With r2SCAN meta-GGA, we obtain for TiCuB in P-3m1 an a of 2.986 Å, a lattice parameter c of 8.992 Å, a mass per unit volume of 5.847 g/cm^3, an average nearest-neighbour interatomic distance of 2.173 Å, a minimum distance from B to its nearest neighbors of 1.724 Å and a longest B–neighbour distance in the first coordination sphere of 1.724 Å.